Calculations on the (011) facet of SbSc₅Se₄ (space group Immm) with r2SCAN yield a surface energy σ of 0.66 J/m2.